With rMS-RPBEl, we obtain for intermetallic Pt<sub>3</sub>Ni<sub>4</sub>Cu in #139 an average DOS within approximately ±0.2 eV of the Fermi level of 1.179 states/eV per atom, a degree of spin polarisation around E<sub>F</sub> of -64.56 % and a maximum site-projected spin moment of 0.779 Bohr magnetons.

With BEEF-vdW, we obtain for intermetallic Mg<sub>3</sub>Pt<sub>2</sub>Ga<sub>4</sub> in #12 an average DOS within approximately ±0.2 eV of the Fermi level of 0.286 states/eV per atom.

Calculations on HfRuGe (hafnium ruthenium germanide) in #187 with revTPSS yield an average DOS within approximately ±0.2 eV of the Fermi level of 0.660 states/eV per atom and an average electron speed at the Fermi level of 4.604 10⁵ m/s.

Calculations on Pt2ZnSn4 in R-3m with PBEsol yield an average DOS within approximately ±0.2 eV of the Fermi level of 0.353 states/eV per atom.

With LDA (VWN), we obtain for intermetallic YPdAl<sub>5</sub> in #123 (+1% uniaxial strain parallel to [100]) an average DOS within approximately ±0.2 eV of the Fermi level of 0.320 states/eV per atom.

Calculations on In2AlNAs2 in Imm2 with PBEsol yield an average DOS within approximately ±0.2 eV of the Fermi level of 0.095 states/eV per atom, a Voigt–Reuss–Hill shear modulus of 29.35 GPa, an aggregate Young's modulus Y (VRH) of 78.48 GPa, a ν<sub>VRH</sub> of 0.337, a Vickers hardness (empirical model) of 4.432 GPa and a longitudinal wave speed c<sub>L</sub> in a polycrystal of 4.648 km/s.

With LDA, we obtain for intermetallic RuAu<sub>7</sub> in #225 (at the lattice parameters of RuIr<sub>7</sub>) an average DOS within approximately ±0.2 eV of the Fermi level of 0.657 states/eV per atom and a maximum site-projected spin moment of 0.000 Bohr magnetons.

With SG4, we obtain for intermetallic Pt<sub>4</sub>CuAl<sub>3</sub> in #47 (at 1.5 gigapascals) an average DOS within approximately ±0.2 eV of the Fermi level of 0.255 states/eV per atom.